Simulation summary

DFT (PBEsol) predicts that Y2Pt8P [Cm, no. 8] has a DOS within ~0.4 eV of EF of 0.447 states/eV per atom.
DFT (PBEsol) predicts that a neutral zirconium-on-cobalt antisite defect in Zr2Co6B [Fm-3m, no. 225] (cell size N_atoms = 36) has a DOS within ~0.4 eV of EF of 0.756 states/eV per atom, a spin polarization P close to the Fermi level of -12.81 %, a net spin magnetisation per cell of 4.347 μB and a maximum site-projected spin moment of 0.348 μB.
DFT (r2SCAN) gives Ga substituting for Sn in Rh3Sn [I4/mmm] (1 in 8) a DOS within ~0.4 eV of EF of 1.015 states/eV per atom.
hybrid DFT (HSE06) gives a neutral platinum vacancy in PtNiCuAl3 [P3m1, no. 156] (cell size N_atoms = 36) a DOS within ~0.4 eV of EF of 0.204 states/eV per atom.